Computed values

KNaLiAs (R3m, No. 160)
functional: PBEsol
remark: without LO-TO splitting
highest Γ-point phonon frequency: 322 cm⁻¹

ScGaAlN₃ (I4mm, No. 107), uniaxial [001] strain of -1.6%
functional: PBEsol on HSE06 bands with spin–orbit coupling
spherically averaged electron mobility μn (300 K): 151.9 cm2/V·s
μn (∥ stress, 300 K): 2.057 cm2/V·s
average electron mobility perpendicular to the stress at 300 K: 226.8 cm2/V·s
hole mobility μh at 300 K (averaged over directions): 115.4 cm2/V·s
longitudinal hole mobility μh (along the stress, T = 300 K): 66.55 cm2/V·s
average hole mobility perpendicular to the stress at 300 K: 139.8 cm2/V·s

NaSrRhF₆ (P312, No. 149)
functional: r²SCAN
calculated band-gap energy: 2.73 eV

Fe₂CuAl₃ (P4/mmm, No. 123), uniaxial [110] strain of +1.5%
functional: PBEsol
near-Fermi-level density of states (DOS, window half-width ≈ 0.2 eV): 0.780 states/eV per atom
spin polarization P close to the Fermi level: -29.41 %
largest local spin magnetic moment μ_spin: 0.188 μB
ΔE vs. the undeformed cell: 2.256 meV atom⁻¹
uniaxial normal stress (compression negative): 4.066 GPa